Simulation summary

r2SCAN run on Ti₃Mo₂Co [P4/mmm], neutral Mo vacancy (V_Mo), supercell of 24 atoms finished: avg. 1NN radial relaxation around the defect (+ outward, − inward) = -0.004 Å, maximum atomic displacement in the host lattice = 0.054 Å
r2SCAN run on CdSiAs2 [P-4m2], neutral Cd vacancy, 32-atom cell finished: avg. 1NN radial relaxation around the defect (+ outward, − inward) = -0.298 Å, maximum atomic displacement in the host lattice = 0.405 Å
r2SCAN run on Zr₅AlSb₃ [P6₃/mcm], neutral Sb on the Al site (Sb_Al), supercell of 36 atoms finished: avg. 1NN radial relaxation around the defect (+ outward, − inward) = 0.062 Å, maximum atomic displacement in the host lattice = 0.065 Å
r2SCAN run on ordered Sn₀.₂Ge₀.₈ [Cm], neutral Ge vacancy (V_Ge) (site 8 of 8), supercell of 30 atoms finished: avg. 1NN radial relaxation around the defect (+ outward, − inward) = -0.346 Å, maximum atomic displacement in the host lattice = 0.477 Å
HSE06 run on NiIn2GeO6 [R3], neutral Ge-on-Ni antisite, 40-atom cell finished: avg. 1NN radial relaxation around the defect (+ outward, − inward) = 0.104 Å, maximum atomic displacement in the host lattice = 0.187 Å
r2SCAN run on IrSn₄ [C2/m], neutral Sn vacancy (V_Sn), supercell of 30 atoms finished: avg. 1NN radial relaxation around the defect (+ outward, − inward) = 0.203 Å, maximum atomic displacement in the host lattice = 0.282 Å
r2SCAN run on Mg₂Cd₄SeTe₅ [P3m1], neutral Cd on the Te site (Cd_Te) (site 2 of 5), supercell of 48 atoms finished: avg. 1NN radial relaxation around the defect (+ outward, − inward) = 0.022 Å, maximum atomic displacement in the host lattice = 0.182 Å
r2SCAN run on TaCo₂Cu [P4/mmm], neutral Ta on the Co site (Ta_Co), supercell of 32 atoms finished: avg. 1NN radial relaxation around the defect (+ outward, − inward) = 0.066 Å, maximum atomic displacement in the host lattice = 0.114 Å
r2SCAN run on Ca₂Pd₄Ga₃Sn [P4̄m2], neutral Ga vacancy (V_Ga) (4-fold site), supercell of 30 atoms finished: avg. 1NN radial relaxation around the defect (+ outward, − inward) = 0.150 Å, maximum atomic displacement in the host lattice = 0.160 Å
r2SCAN run on V₄MoAl [P4/mmm], neutral vanadium on the Al site, supercell of 24 atoms finished: avg. 1NN radial relaxation around the defect (+ outward, − inward) = -0.019 Å, maximum atomic displacement in the host lattice = 0.073 Å
r2SCAN run on ordered AlP₀.₂₅As₀.₅Sb₀.₂₅ [Amm2], neutral Al on the As site (Al_As), supercell of 32 atoms finished: avg. 1NN radial relaxation around the defect (+ outward, − inward) = -0.004 Å, maximum atomic displacement in the host lattice = 0.332 Å
r2SCAN run on Ni₃CuAl₂ [P4/mmm], neutral Ni on the Cu site (Ni_Cu), supercell of 24 atoms finished: avg. 1NN radial relaxation around the defect (+ outward, − inward) = -0.009 Å, maximum atomic displacement in the host lattice = 0.021 Å
r2SCAN run on Fe₇Rh [Im3̄m], neutral Fe on the Rh site (Fe_Rh), supercell of 32 atoms finished: avg. 1NN radial relaxation around the defect (+ outward, − inward) = -0.032 Å, maximum atomic displacement in the host lattice = 0.032 Å
r2SCAN run on Ag₇Cu₂ [C2/m], neutral Ag vacancy (V_Ag) (site 3 of 4), supercell of 36 atoms finished: avg. 1NN radial relaxation around the defect (+ outward, − inward) = -0.097 Å, maximum atomic displacement in the host lattice = 0.233 Å
r2SCAN run on IrRhCo₂ [I4̄m2], neutral Ir vacancy (V_Ir), supercell of 36 atoms finished: avg. 1NN radial relaxation around the defect (+ outward, − inward) = -0.045 Å, maximum atomic displacement in the host lattice = 0.147 Å
r2SCAN run on NiCu₇ [P2/m], neutral Cu vacancy (V_Cu) (site 4 of 5), supercell of 32 atoms finished: avg. 1NN radial relaxation around the defect (+ outward, − inward) = -0.023 Å, maximum atomic displacement in the host lattice = 0.026 Å